DFT results

With r2SCAN+rVV10, we obtain for Gd on the Al site at the 180° domain boundary on the (10-10) plane in wurtzite AlN (IDB* zigzag wall, q = 0, 185 Å² of wall per defect) a shortest bond of Gd (at its best place at the wall) of 2.18 Å, a Bader charge of Gd (at its best place at the wall) of 1.86 e, a shortest bond of Gd (in its preferred domain) of 2.18 Å and a Bader charge of Gd (in its preferred domain) of 1.86 e.